Relaxed structures from a DFT study of Mg on Si's site at the C core of the Frank partial of vacancy type in SiC (P63mc)

They can include metastable forms and reference structures, such as a clean host or a free molecule. Learned potentials proposed many of the starting structures, and made any amorphous part.

The defect in the dipole's cell (C360MgSi359), relaxed in r2SCAN:
720
Lattice="15.9459 -19.0004 0.0069 16.0182 19.0004 0.1043 0 0 12.3107" pbc="T T T"
Si 17.691 -13.538 0.038
C 17.709 -11.622 0.047
C 12.382 -11.394 0.013
Si 15.935 -10.964 0.034
C 15.941 -9.072 0.041
Si 14.184 -8.373 0.028
C 14.215 -6.498 0.038
C 10.795 -3.763 0.041
C 3.553 2.265 0.029
Si 21.258 -10.865 0.065
C 21.256 -8.982 0.065
Si 19.476 -8.424 0.059
Si 24.8 -8.039 0.07
C 19.49 -6.54 0.069
Si 15.996 -5.932 0.056
Si 21.244 -5.86 0.075
C 16.054 -4.062 0.075
C 21.264 -3.996 0.089
Si 12.602 -3.369 0.064
Si 17.813 -3.437 0.09
C 17.891 -1.564 0.119
C 12.746 -1.538 0.096
Si 11.043 -0.92 0.089
Si 16.152 -0.939 0.108
Si 21.369 -0.911 0.138
C 11.04 0.88 0.115
C 16.124 0.927 0.131
Si 9.23 0.978 0.148
Si 14.383 1.54 0.112
C 8.954 2.83 0.09
Si 5.357 2.956 0.055
C 14.284 3.4 0.104
C 19.487 3.422 0.135
Si 10.717 3.728 0.092
Si 21.242 3.991 0.139
Si 16.025 4.053 0.114
C 5.353 4.91 0.059
C 10.674 5.588 0.086
Si 7.1 5.753 0.071
C 21.268 5.849 0.109
C 16.002 5.926 0.104
Si 12.448 6.366 0.093
Si 17.765 6.572 0.108
C 7.12 7.659 0.068
C 12.463 8.245 0.086
C 17.764 8.464 0.097
Si 10.656 8.677 0.078
Si 15.989 9.078 0.091
C 10.662 10.558 0.069
Si 19.543 1.552 0.191
C 21.277 0.917 0.285
C 8.069 -3.424 1.418
C 25.254 0.463 1.36
C 16.754 -16.74 1.543
C 13.221 -14.039 1.536
C 9.726 -11.111 1.536
C 7.946 -8.413 1.527
Si 11.526 -8.169 1.549
C 6.184 -5.681 1.51
Si 8.013 -5.287 1.473
C 2.633 -2.883 1.504
Si 4.476 -2.281 1.49
Si 24.234 -1.103 1.544
Si 0.75 0.333 1.514
Si 27.174 0.53 1.508
C 18.595 -14.176 1.578
Si 15.017 -13.483 1.555
Si 20.376 -13.471 1.591
C 15.037 -11.568 1.569
C 20.389 -11.555 1.599
Si 18.597 -10.976 1.589
Si 13.283 -10.829 1.556
C 18.6 -9.083 1.594
C 13.276 -8.941 1.563
C 23.926 -8.744 1.608
Si 16.832 -8.452 1.584
Si 22.121 -8.296 1.606
C 16.857 -6.566 1.595
C 22.124 -6.431 1.613
C 11.552 -6.293 1.558
Si 18.62 -5.932 1.608
Si 13.364 -5.849 1.58
Si 23.87 -5.708 1.606
C 18.664 -4.061 1.625
C 13.443 -4.001 1.606
C 23.849 -3.889 1.602
Si 15.215 -3.427 1.62
Si 20.41 -3.401 1.633
Si 9.876 -3.084 1.551
Si 25.501 -2.977 1.602
C 29.101 -2.935 1.594
C 15.31 -1.56 1.646
C 10.053 -1.243 1.641
Si 13.585 -0.932 1.638
C 4.428 -0.319 1.576
C 30.866 -0.302 1.596
Si 11.826 1.485 1.649
C 6.291 2.388 1.618
C 27.352 2.519 1.593
Si 2.628 2.903 1.56
Si 29.171 3.027 1.618
Si 8.013 3.311 1.624
C 11.665 3.302 1.632
Si 23.868 3.798 1.587
Si 13.402 3.98 1.64
C 8.014 5.217 1.615
C 23.924 5.642 1.603
C 13.362 5.831 1.634
C 18.634 5.932 1.649
Si 25.745 5.996 1.623
Si 9.766 6.092 1.622
Si 15.119 6.533 1.639
Si 20.409 6.509 1.646
C 9.792 7.975 1.617
Si 7.979 8.38 1.606
C 15.119 8.419 1.631
C 20.414 8.391 1.634
Si 23.987 8.707 1.629
Si 13.326 8.937 1.624
Si 18.654 9.082 1.633
C 13.318 10.837 1.613
C 18.645 10.983 1.625
Si 11.511 11.296 1.607
Si 22.207 11.409 1.623
Si 16.862 11.638 1.618
C 11.496 13.21 1.6
C 16.847 13.562 1.61
Si 13.216 14.087 1.598
Si 18.65 14.188 1.609
Si 14.959 16.756 1.598
C 20.505 -1.542 1.669
Si 18.748 -0.936 1.663
C 8.84 -0.218 1.679
C 13.57 0.914 1.653
C 18.701 0.928 1.714
Si 16.965 1.561 1.673
C 16.891 3.437 1.655
C 22.083 3.36 1.684
Si 18.637 4.056 1.667
C 7.505 -0.753 1.902
Si 22.165 1.516 1.865
Si 6.121 0.467 2.034
Si 7.243 -2.559 2.812
Si 24.471 1.275 2.844
C 8.86 -5.98 3.045
Si 5.338 -4.936 3.041
C 5.383 -2.961 3.022
C 14.021 -16.689 3.053
Si 15.848 -16.088 3.078
C 15.897 -14.163 3.095
Si 17.692 -13.536 3.114
Si 12.371 -13.301 3.075
C 17.71 -11.621 3.124
C 12.38 -11.39 3.091
Si 15.936 -10.964 3.112
Si 21.256 -10.863 3.141
Si 10.633 -10.582 3.077
C 15.942 -9.072 3.119
C 21.254 -8.981 3.142
C 10.608 -8.696 3.082
Si 14.186 -8.374 3.106
Si 19.475 -8.423 3.137
Si 24.8 -8.039 3.147
Si 8.856 -7.875 3.062
C 14.219 -6.5 3.117
C 19.49 -6.538 3.147
C 24.802 -6.169 3.145
Si 15.999 -5.933 3.135
Si 10.69 -5.6 3.09
Si 26.523 -5.27 3.144
C 10.75 -3.736 3.112
Si 12.589 -3.361 3.138
Si 22.999 -3.314 3.139
C 26.492 -3.342 3.139
Si 28.151 -2.335 3.125
C 23.163 -1.418 3.112
C 1.657 -0.312 3.063
C 28.045 -0.271 3.073
Si 3.464 0.324 3.096
Si 29.937 0.358 3.126
C 3.546 2.273 3.108
Si 5.337 3.035 3.136
C 24.686 3.091 3.107
Si 26.532 3.322 3.138
C 5.343 4.949 3.133
Si 7.1 5.769 3.147
C 7.12 7.667 3.145
C 10.662 10.56 3.146
C 14.148 13.493 3.14
Si 15.931 14.191 3.144
C 15.897 16.121 3.139
Si 17.722 16.758 3.147
Si 21.243 -5.859 3.153
C 16.063 -4.064 3.154
C 21.263 -3.995 3.167
Si 17.819 -3.437 3.168
C 17.899 -1.565 3.196
C 12.744 -1.531 3.179
Si 11.044 -0.902 3.176
Si 16.163 -0.939 3.185
Si 21.367 -0.911 3.216
C 11.046 0.894 3.196
C 16.142 0.927 3.205
Si 9.228 0.985 3.233
Si 14.41 1.544 3.183
C 8.958 2.839 3.166
C 14.291 3.404 3.179
C 19.485 3.421 3.212
Si 10.725 3.733 3.17
Si 21.241 3.99 3.217
Si 16.03 4.055 3.19
C 26.591 5.241 3.161
C 10.675 5.592 3.164
C 21.267 5.849 3.187
C 16.005 5.928 3.181
Si 23.066 6.324 3.153
Si 12.451 6.368 3.17
Si 17.766 6.573 3.184
C 12.463 8.247 3.164
C 23.069 8.193 3.165
C 17.765 8.466 3.173
Si 10.657 8.679 3.155
Si 21.319 8.956 3.171
Si 15.99 9.08 3.168
C 21.307 10.847 3.166
C 15.975 10.983 3.158
Si 14.175 11.552 3.15
Si 19.545 11.596 3.162
C 19.545 13.523 3.154
Si 19.539 1.552 3.268
C 21.274 0.917 3.362
C 25.254 0.462 4.438
C 8.021 -3.291 4.483
Si 6.089 0.522 4.455
C 16.751 -16.739 4.621
C 13.221 -14.038 4.613
Si 15.017 -13.482 4.632
C 15.037 -11.567 4.646
C 9.725 -11.109 4.613
Si 13.282 -10.827 4.633
C 13.274 -8.939 4.64
C 7.946 -8.403 4.598
Si 11.524 -8.164 4.624
C 11.548 -6.287 4.627
C 6.183 -5.669 4.59
Si 8 -5.253 4.562
Si 9.864 -3.03 4.642
C 2.636 -2.884 4.58
Si 4.472 -2.279 4.582
Si 24.233 -1.103 4.621
Si 0.742 0.335 4.599
Si 27.174 0.53 4.586
Si 2.622 2.908 4.643
C 18.594 -14.172 4.657
Si 20.372 -13.461 4.68
C 20.388 -11.549 4.68
Si 18.595 -10.974 4.667
C 18.599 -9.081 4.672
C 23.925 -8.743 4.686
Si 16.832 -8.451 4.663
Si 22.12 -8.295 4.684
C 16.858 -6.565 4.674
C 22.123 -6.43 4.69
Si 18.621 -5.932 4.687
Si 13.364 -5.848 4.653
Si 23.87 -5.708 4.684
C 18.665 -4.061 4.705
C 13.443 -4 4.67
C 23.849 -3.889 4.68
Si 15.218 -3.427 4.691
Si 20.411 -3.401 4.712
Si 25.501 -2.977 4.679
C 29.102 -2.935 4.668
C 15.322 -1.562 4.719
C 20.505 -1.542 4.748
C 10.036 -1.189 4.736
Si 13.603 -0.929 4.711
Si 18.748 -0.936 4.743
C 4.384 -0.321 4.651
C 30.862 -0.303 4.675
C 13.607 0.916 4.717
Si 11.881 1.5 4.71
C 6.266 2.455 4.694
C 27.352 2.519 4.67
Si 29.17 3.028 4.696
Si 8.014 3.333 4.697
C 11.678 3.312 4.707
C 16.89 3.437 4.735
Si 23.867 3.798 4.664
Si 13.412 3.987 4.717
Si 18.636 4.056 4.746
C 8.012 5.23 4.691
C 23.924 5.642 4.681
C 13.367 5.836 4.711
C 18.634 5.932 4.727
Si 25.744 5.997 4.7
Si 9.768 6.098 4.7
Si 15.123 6.536 4.717
Si 20.409 6.51 4.723
C 9.792 7.979 4.695
Si 7.978 8.383 4.686
C 15.12 8.421 4.708
C 20.413 8.392 4.712
Si 23.988 8.712 4.704
Si 13.327 8.939 4.701
Si 18.653 9.082 4.71
C 13.318 10.838 4.69
C 18.643 10.982 4.7
Si 11.511 11.296 4.684
Si 22.209 11.411 4.703
Si 16.86 11.638 4.696
C 11.496 13.211 4.676
C 16.846 13.562 4.686
Si 13.216 14.087 4.675
Si 18.647 14.186 4.69
Si 14.959 16.756 4.672
C 8.883 -0.048 4.835
C 18.7 0.928 4.795
Si 16.964 1.561 4.755
C 22.083 3.359 4.761
Si 22.164 1.516 4.942
C 7.517 -0.262 5.524
Si 24.471 1.274 5.921
C 14.019 -16.689 6.131
Si 8.857 -7.869 6.134
C 8.859 -5.981 6.115
Si 5.316 -4.97 6.138
C 5.35 -2.986 6.124
Si 7.204 -2.804 6.087
C 1.664 -0.308 6.139
Si 15.845 -16.087 6.157
C 15.896 -14.163 6.173
Si 17.69 -13.535 6.194
Si 12.371 -13.3 6.152
C 17.709 -11.62 6.203
C 12.38 -11.39 6.168
Si 15.935 -10.963 6.19
Si 21.256 -10.861 6.222
Si 10.634 -10.58 6.154
C 15.94 -9.071 6.196
C 21.254 -8.98 6.221
C 10.608 -8.695 6.157
Si 14.185 -8.372 6.184
Si 19.474 -8.422 6.215
Si 24.8 -8.038 6.226
C 14.216 -6.498 6.193
C 19.49 -6.538 6.225
C 24.803 -6.169 6.222
Si 15.997 -5.932 6.212
Si 21.243 -5.859 6.231
Si 10.688 -5.594 6.158
Si 26.523 -5.27 6.222
C 16.057 -4.063 6.232
C 21.264 -3.995 6.245
C 10.774 -3.731 6.162
Si 12.601 -3.36 6.205
Si 17.816 -3.437 6.246
Si 22.999 -3.314 6.217
C 26.493 -3.342 6.217
Si 28.152 -2.336 6.201
C 12.77 -1.534 6.248
C 23.163 -1.418 6.19
Si 11.08 -0.892 6.247
C 28.043 -0.272 6.151
Si 3.491 0.333 6.178
Si 29.933 0.357 6.204
C 3.541 2.275 6.184
C 8.987 2.887 6.24
Si 5.332 3.013 6.221
C 24.686 3.091 6.184
Si 26.532 3.322 6.215
Si 10.746 3.755 6.25
C 5.341 4.944 6.217
C 26.591 5.242 6.238
C 10.684 5.605 6.242
Si 7.096 5.768 6.229
Si 23.066 6.326 6.23
Si 12.456 6.374 6.248
C 7.119 7.668 6.224
C 23.07 8.197 6.24
C 12.465 8.25 6.241
Si 10.658 8.68 6.234
Si 21.319 8.958 6.248
Si 15.99 9.079 6.246
C 10.662 10.56 6.224
C 21.306 10.85 6.243
C 15.974 10.982 6.235
Si 14.174 11.551 6.228
Si 19.539 11.589 6.242
C 14.146 13.492 6.216
C 19.528 13.514 6.233
Si 15.928 14.191 6.222
C 15.888 16.121 6.21
Si 17.709 16.761 6.224
C 17.897 -1.565 6.277
Si 16.16 -0.94 6.267
Si 21.368 -0.911 6.295
C 11.176 0.908 6.265
C 16.135 0.926 6.291
Si 9.417 1.111 6.259
Si 14.4 1.543 6.276
Si 19.54 1.552 6.348
C 14.288 3.403 6.262
C 19.485 3.422 6.29
Si 21.241 3.991 6.295
Si 16.028 4.054 6.271
C 21.268 5.849 6.264
C 16.004 5.928 6.259
Si 17.766 6.572 6.263
C 17.765 8.464 6.25
C 21.274 0.917 6.44
C 7.519 -0.253 6.946
C 8.097 -3.411 7.521
C 25.254 0.462 7.516
C 2.596 -2.886 7.646
C 16.749 -16.74 7.699
C 18.593 -14.172 7.735
C 13.221 -14.039 7.691
Si 15.016 -13.483 7.711
C 15.037 -11.567 7.724
C 9.726 -11.108 7.69
Si 18.595 -10.974 7.746
Si 13.281 -10.827 7.711
C 18.599 -9.081 7.75
C 13.273 -8.939 7.717
Si 16.832 -8.451 7.74
C 7.947 -8.401 7.673
Si 11.522 -8.163 7.7
C 11.544 -6.286 7.7
Si 13.359 -5.847 7.73
C 6.175 -5.673 7.676
Si 8 -5.256 7.658
Si 9.86 -3.06 7.686
C 29.101 -2.936 7.746
Si 4.435 -2.301 7.703
Si 24.234 -1.103 7.7
C 4.392 -0.317 7.708
C 8.861 -0.074 7.678
Si 0.738 0.332 7.671
Si 27.174 0.53 7.664
C 27.352 2.519 7.748
Si 2.621 2.907 7.718
Si 23.868 3.799 7.742
Si 20.371 -13.461 7.756
C 20.387 -11.55 7.759
C 23.925 -8.743 7.764
Si 22.121 -8.295 7.763
C 16.857 -6.565 7.751
C 22.124 -6.43 7.769
Si 18.62 -5.932 7.765
Si 23.871 -5.708 7.762
C 18.664 -4.061 7.782
C 13.435 -3.999 7.75
C 23.85 -3.889 7.757
Si 15.212 -3.426 7.772
Si 20.41 -3.401 7.79
Si 25.502 -2.977 7.757
C 15.315 -1.561 7.803
C 20.505 -1.542 7.826
C 10.024 -1.207 7.751
Si 13.593 -0.93 7.798
Si 18.748 -0.936 7.822
C 30.859 -0.304 7.751
C 13.593 0.915 7.826
Si 11.859 1.493 7.831
Si 16.964 1.561 7.837
C 6.265 2.428 7.758
Si 29.17 3.027 7.774
Si 8.012 3.324 7.781
C 11.673 3.308 7.799
C 16.89 3.437 7.814
C 22.083 3.36 7.839
Si 13.408 3.984 7.801
Si 18.636 4.057 7.824
C 8.012 5.225 7.77
C 23.924 5.642 7.758
C 13.365 5.834 7.79
C 18.634 5.932 7.805
Si 25.745 5.998 7.777
Si 9.767 6.096 7.779
Si 15.121 6.534 7.796
Si 20.409 6.51 7.801
C 9.792 7.978 7.773
Si 7.978 8.382 7.764
C 15.12 8.42 7.786
C 20.413 8.39 7.788
Si 23.989 8.716 7.78
Si 13.327 8.938 7.78
Si 18.653 9.08 7.788
C 13.318 10.837 7.769
C 18.64 10.977 7.779
Si 11.511 11.296 7.762
Si 22.205 11.417 7.787
Si 16.858 11.636 7.774
C 11.496 13.21 7.754
C 16.838 13.558 7.764
Si 13.216 14.085 7.753
Si 18.637 14.184 7.777
Si 14.958 16.754 7.75
C 18.7 0.928 7.874
Si 6.102 0.484 8.021
Si 22.164 1.516 8.02
Si 24.471 1.275 8.999
C 14.02 -16.69 9.209
Si 15.847 -16.089 9.236
Si 12.371 -13.301 9.23
C 12.38 -11.391 9.246
Si 10.635 -10.582 9.232
C 10.61 -8.699 9.234
Si 8.858 -7.877 9.214
C 8.863 -5.999 9.198
Si 10.682 -5.601 9.236
Si 5.317 -4.902 9.214
C 10.752 -3.74 9.244
C 5.207 -3.004 9.204
C 1.649 -0.315 9.214
C 28.045 -0.272 9.23
Si 3.456 0.321 9.247
C 15.896 -14.164 9.251
Si 17.691 -13.537 9.273
C 17.709 -11.621 9.281
Si 15.935 -10.964 9.267
Si 21.256 -10.864 9.301
C 15.94 -9.072 9.274
C 21.255 -8.982 9.299
Si 14.184 -8.373 9.261
Si 19.475 -8.423 9.293
Si 24.8 -8.039 9.304
C 14.215 -6.498 9.27
C 19.49 -6.539 9.303
C 24.803 -6.169 9.3
Si 15.996 -5.932 9.289
Si 21.243 -5.86 9.309
Si 26.523 -5.27 9.3
C 16.056 -4.063 9.309
C 21.264 -3.995 9.323
Si 12.58 -3.362 9.285
Si 17.815 -3.437 9.324
Si 22.999 -3.314 9.294
C 26.494 -3.342 9.295
Mg 7.256 -2.45 9.265
Si 28.153 -2.336 9.28
C 12.725 -1.531 9.322
C 23.163 -1.418 9.268
Si 11.012 -0.916 9.323
Si 16.159 -0.939 9.346
Si 29.937 0.356 9.283
Si 9.16 0.949 9.331
C 10.996 0.88 9.339
C 3.54 2.271 9.259
C 8.948 2.827 9.316
Si 5.335 3.021 9.299
C 24.686 3.091 9.262
Si 26.532 3.322 9.293
C 14.29 3.402 9.342
Si 10.714 3.726 9.328
Si 16.028 4.055 9.35
C 5.343 4.942 9.294
C 26.591 5.242 9.315
C 10.672 5.589 9.32
Si 7.101 5.763 9.308
C 21.267 5.85 9.342
C 16.004 5.927 9.338
Si 23.066 6.326 9.306
Si 12.448 6.366 9.326
Si 17.765 6.572 9.341
C 7.12 7.664 9.303
C 12.463 8.245 9.319
C 23.07 8.195 9.315
C 17.765 8.464 9.329
Si 10.656 8.678 9.312
Si 21.318 8.956 9.325
Si 15.989 9.078 9.324
C 10.663 10.559 9.302
C 21.303 10.841 9.32
C 15.973 10.98 9.314
Si 14.174 11.55 9.307
Si 19.539 11.593 9.319
C 14.143 13.491 9.295
C 19.526 13.502 9.312
Si 15.925 14.187 9.302
C 15.884 16.117 9.294
Si 17.705 16.75 9.308
C 17.896 -1.565 9.355
Si 21.368 -0.911 9.372
C 16.137 0.927 9.373
Si 14.402 1.542 9.36
Si 19.54 1.552 9.426
C 19.486 3.422 9.368
Si 21.241 3.991 9.372
C 21.275 0.917 9.518
Si 6.147 0.369 10.522
C 25.255 0.462 10.593
C 6.179 -5.686 10.744
Si 4.43 -2.307 10.725
Si 27.175 0.53 10.742
C 16.753 -16.742 10.778
C 18.595 -14.177 10.814
C 13.221 -14.039 10.768
Si 15.016 -13.483 10.788
Si 20.376 -13.473 10.84
C 15.037 -11.568 10.802
C 20.389 -11.557 10.838
C 9.727 -11.11 10.768
Si 18.597 -10.977 10.824
Si 13.282 -10.828 10.788
C 18.599 -9.083 10.827
C 13.275 -8.941 10.795
C 23.926 -8.745 10.842
Si 16.832 -8.452 10.818
C 7.948 -8.41 10.753
Si 22.121 -8.296 10.84
Si 11.524 -8.167 10.777
C 16.856 -6.566 10.828
C 22.125 -6.431 10.846
C 11.547 -6.291 10.779
Si 18.62 -5.932 10.842
Si 13.359 -5.848 10.807
Si 23.871 -5.708 10.839
Si 8.02 -5.303 10.755
C 13.434 -3.999 10.826
C 23.85 -3.889 10.835
C 8.145 -3.522 10.837
Si 15.209 -3.426 10.846
Si 9.872 -3.111 10.818
Si 25.502 -2.977 10.835
C 2.589 -2.892 10.755
C 29.101 -2.936 10.826
Si 24.234 -1.103 10.777
C 4.386 -0.333 10.77
C 30.865 -0.304 10.834
Si 0.75 0.331 10.758
C 6.28 2.372 10.823
C 27.352 2.519 10.826
Si 2.627 2.901 10.799
Si 8.003 3.297 10.85
Si 23.868 3.799 10.819
C 8.014 5.21 10.847
C 23.924 5.642 10.835
Si 7.979 8.379 10.842
C 13.318 10.836 10.847
Si 11.511 11.295 10.84
C 11.496 13.21 10.833
C 16.837 13.556 10.844
Si 13.216 14.085 10.832
Si 18.638 14.182 10.846
Si 14.959 16.754 10.832
C 18.663 -4.061 10.86
Si 20.409 -3.401 10.867
C 15.304 -1.56 10.874
C 20.505 -1.542 10.904
C 10.028 -1.257 10.875
Si 13.577 -0.933 10.866
Si 18.747 -0.936 10.9
C 8.786 -0.247 10.945
C 13.555 0.913 10.881
Si 11.804 1.477 10.876
Si 16.965 1.561 10.914
Si 29.171 3.027 10.852
C 11.659 3.297 10.867
C 16.891 3.437 10.891
C 22.083 3.36 10.916
Si 13.397 3.977 10.874
Si 18.637 4.057 10.902
C 13.36 5.829 10.867
C 18.634 5.931 10.883
Si 25.745 5.997 10.855
Si 9.764 6.089 10.856
Si 15.118 6.532 10.873
Si 20.409 6.509 10.879
C 9.792 7.974 10.851
C 15.118 8.418 10.864
C 20.413 8.389 10.867
Si 23.988 8.711 10.857
Si 13.326 8.936 10.857
Si 18.653 9.081 10.867
C 18.641 10.977 10.86
Si 22.203 11.415 10.857
Si 16.859 11.635 10.852
C 18.701 0.928 10.952
Si 22.166 1.516 11.097
C 7.435 -0.804 11.188
Si 7.254 -2.55 12.106
Si 24.472 1.275 12.076
C 14.02 -16.69 12.287
Si 15.848 -16.089 12.313
C 15.896 -14.164 12.328
Si 12.372 -13.302 12.307
Si 10.638 -10.587 12.31
C 10.617 -8.708 12.315
Si 8.865 -7.901 12.299
C 8.881 -6.045 12.292
Si 10.693 -5.618 12.324
Si 5.338 -4.935 12.273
C 5.372 -2.977 12.258
C 23.164 -1.419 12.345
C 1.686 -0.311 12.3
C 28.044 -0.272 12.307
Si 3.531 0.33 12.322
C 24.686 3.091 12.34
C 24.803 -6.169 12.378
Si 26.523 -5.27 12.378
Si 22.999 -3.314 12.372
C 26.493 -3.342 12.373
Si 28.153 -2.335 12.358
Si 29.936 0.356 12.36
Si 26.532 3.322 12.371
C 26.591 5.241 12.393
Si 23.067 6.325 12.385
C 23.071 8.195 12.396
Si 21.319 8.955 12.403
C 21.305 10.842 12.398
C 15.973 10.981 12.393
Si 14.175 11.55 12.384
Si 19.545 11.596 12.394
C 14.145 13.492 12.374
C 19.54 13.518 12.387
Si 15.927 14.191 12.379
C 15.886 16.121 12.378
Si 17.709 16.758 12.387
